crystal & space group & observed & theory & theoretical smallest valence-to-conduction band gap at the same k-point [eV] \\
\hline
MoSe2 & P-6m2 & MoSe2 (P63/mmc): smallest direct gap = 1.55 eV (single crystal, 300 K, A exciton transition energy, exciton binding not added, piezoreflectance) & HSE06 & 1.906 \\